Simulation summary

r2SCAN gives monoclinic intermetallic Rh5IrIn6 (space group P2/m) a Fermi-level density of states of 0.32 per eV per atom.